First-principles data

1. cubic niobium iron antimonide [F-43m, #216]: r²SCAN mean Bader basin volume V_Bader of Nb 15.2 Å^3, mean Bader basin volume V_Bader of Fe 14.1 Å^3, mean Bader basin volume V_Bader of Sb 22.7 Å^3
2. rhombohedral IrNb3(PO4)6 [R3, #146]: r2SCAN shifted to the HSE06 gap static refractive index n(0) 1.89, optical dielectric constant 3.57, real part of the complex refractive index at 589 nm 2.07, birefringence in the long-wavelength limit 0.004, birefringence at 589 nm 0.001, direct-transition absorption onset at α = 1 × 10⁴ cm⁻¹ 2.37 eV
3. triclinic C22H22CoN8O6S2 [P-1, #2]: r2SCAN+rVV10 separation of the two highest valence bands in the VBM spin channel 0.08 eV, magnitude of the VBM offset between spin channels 0.18 eV
4. LaRhPdSnSb [P4/nmm]: r²SCAN orbital-resolved DOS at EF for La 5d (eV⁻¹ per La atom) 0.56, orbital-resolved DOS at EF for La 4f (eV⁻¹ per La atom) 0.092, orbital-resolved DOS at EF for Rh 4d (eV⁻¹ per Rh atom) 0.44, orbital-resolved DOS at EF for Pd 4d (eV⁻¹ per Pd atom) 0.25, orbital-resolved DOS at EF for Sn 5s (eV⁻¹ per Sn atom) 0.032, orbital-resolved DOS at EF for Sn 5p (eV⁻¹ per Sn atom) 0.31
5. ZnMn3Cr8S16 [R3m]: r²SCAN energy above the convex hull 1 meV per atom, cohesive energy Ec 4.18 eV/atom, D_calc 3.77 g/cm^3
6. orthorhombic Cu3Te2Se [Imm2, #44]: r²SCAN lightness in the CIE L*a*b* color space 87, CIE a* -3, yellowness (b*) 67, chroma (C*ab) 67
7. monoclinic NaLiCuH3 [P2_1/m, #11]: r²SCAN zz component of the Na electric-field-gradient tensor in its principal axis system -1.22 ×10²¹ V/m², (Vxx − Vyy)/Vzz at the Na site 0.97, magnitude of the Na quadrupole coupling constant 3.08 MHz, position of the highest-frequency peak in the sodium NQR spectrum 1.76 MHz, zz component of the Li electric-field-gradient tensor in its principal axis system 0.068 ×10²¹ V/m², (Vxx − Vyy)/Vzz at the Li site 0.10
8. monoclinic GdSiO3(OH) [P2_1/c, #14]: r²SCAN Si 3p orbital occupancy per atom 0.9, occupied Si 3p band center relative to the valence band maximum -4.00 eV, O 2p orbital occupancy per atom 5.0, occupied O 2p band center relative to the valence band maximum -2.57 eV